crystal & method & remark & result \\
\hline
Ho (0001) on CaTa$_{4}$O$_{11}$ (11$\bar{2}$0) & r2SCAN+rVV10 & this method failed a lab check: work of separation & work of separation 2.94 J/m^2 \\
Sb(0001) on SnO2(110) (rutile structure) & r2SCAN+rVV10 & - & equilibrium interfacial distance d$_{0}$ 2.05 Å \\